DFT results

With DFT-HSE06, we obtain for In_Sb in titanium vanadium antimonide (TiV5Sb2) (No. 115) (1/8 substitution) a N(E) within ~0.4 eV of E_F of 0.725 states/eV per atom.